Simulation summary

crystal; space group; case; theory; remark; surface formation energy [J m-2]
hexagonal MoP; -; (0001) face, a half layer of P termination above Mo; r²SCAN; -; 2.55
V2MoFe; Fm-3m; (110) surface, ending in V2MoFe over V2MoFe; r²SCAN; -; 2.69
monoclinic Ag1 O8 Ru1 S2; C2/m, monoclinic; (001) face, a half layer of Ag termination above O; r²SCAN; -; 0.38
monoclinic Ge1 S1 Se1; P21/c, monoclinic; (100) face, SeS termination above Ge; r²SCAN+rVV10; -; 0.13
Ruddlesden-Popper Sr3Fe2O6; -; (001) face, O termination above Sr; r²SCAN+U; -; 0.75
orthorhombic In2 La1 Pd1; Cmcm, orthorhombic; (001) face, In termination above LaPd; r²SCAN; -; 1.06
PbTi2O5; Pmmn; (010) surface, ending in O over Ti, O and PbO; r²SCAN; -; 0.93
orthorhombic Mn1 Si2 Ti1; Pbam, orthorhombic; (110) face, 2 Si termination above 2 Ti; r²SCAN; -; 1.85
tetragonal Co2 Ho1 Si2; I4/mmm, tetragonal; (103) face, Co termination above Si; r²SCAN; -; 1.98
tetragonal Ga2 Ge1 Te1; I-42d, tetragonal; (110) face, Ga termination above GeTe; r²SCAN+rVV10; -; 0.73
orthorhombic Ag2SO4; -; (001) face, 2 O termination above Ag2S; r²SCAN; -; 0.39
orthorhombic Cr1 O3 Yb1; Pnma, orthorhombic; (001) face, 2 O termination above O; r²SCAN; -; 1.78
orthorhombic Na5 O5 V1; Pbcm, orthorhombic; (010) face, O termination above O and 3 Na; r²SCAN; -; 0.58
Eu2PdH4; Pnma; (001) surface, ending in Eu over 2 H; r²SCAN; -; 0.71
trigonal Ba1 Mg2 P2; P-3m1, trigonal; (0001) face, a half layer of Ba termination above P; r²SCAN+rVV10; The ionisation energy lies outside the usual range, so it may be wrong; 1.05
orthorhombic Au2 P4 Sr1; Fddd, orthorhombic; (013) face, P termination above P and SrAu2; r²SCAN; -; 0.59
TaB; Cmcm; (010) surface, ending in Ta over B; r²SCAN; -; 4.10
tetragonal Cl1 H1 Yb1; P4/nmm, tetragonal; (001) face, Cl termination above Yb; r²SCAN; -; 0.14
rhombohedral Bi1 In1 S2; R-3m, rhombohedral; (0001) face, a half layer of Bi termination above S; r²SCAN+rVV10; -; 1.02
tetragonal Ga3 In1 La2 Pd4; P-4m2, tetragonal; (112) face, Ga termination above Pd; r²SCAN; -; 1.01
monoclinic F8 Mg2 Pd1; C2/m, monoclinic; (11-1) face, F termination above F; r²SCAN; -; 0.40
orthorhombic La8 Nb7 O22; Ccc2, orthorhombic; (100) face, 4 O termination above 4 La; r²SCAN; -; 1.13
monoclinic Ga1 La2 Rh1; P21/m, monoclinic; (10-1) face, 2 La termination above Rh; r²SCAN; -; 0.65
Th2S3-type Ti2O3; Pnma; (101) surface, ending in O over O and Ti; r²SCAN+U; -; 1.44
monoclinic La2 N2 Se1; C2/c, monoclinic; (001) face, N termination above La; r²SCAN; -; 0.95
Hf; P63/mmc; (10-10) surface, ending in half a plane of Hf over Hf; r²SCAN; -; 1.98
cubic C12 La21 Mn8 Sn7; Fm-3m, cubic; (110) face, 2 Sn termination above 2 La and 5 La; r²SCAN; -; 1.01
monoclinic Ca4 Ni2 Zn3; C2/m, monoclinic; (001) face, Ca termination above Zn; r²SCAN; -; 0.55
dittmarite-type KNiPO4·H2O; -; (010) face, K termination above O; r²SCAN+U; -; 0.45
ZrTa2N; P4/nmm; (100) surface, ending in ZrTa2N over ZrTa2N; r²SCAN; -; 2.65
orthorhombic Ba2 F5 O8 Si2 Y3; Pba2, orthorhombic; (100) face, F termination above O; r²SCAN; -; 1.13
hexagonal Ru; P63/mmc, hexagonal; (10-10) face, Ru termination above 2 Ru; r²SCAN; -; 2.76